Computed values

Task: estimate the r2SCAN result for a neutral P monovacancy in VMnP2O8F2 (space group P-1) (relative to the pure elements, supercell of 28 atoms) (remark: doubtful).
Answer: formation energy E_f 11.9 eV